Computed values

Calculations on interstitial O near the interface of amorphous HfO2 on amorphous SiO2 (3.4 Å into the amorphous HfO2 from interface 2, bonded to 2 O at charge +2, bonded to 4 Hf at charge -2) with r²SCAN (remark: one site in one model; one charge is only metastable; the glass itself may hold the carrier; its depth differs with its charge; the same calculation in HSE06 missed its lab check) yield a +1/0 trap level above the valence band edge of amorphous HfO2 of -0.64 eV.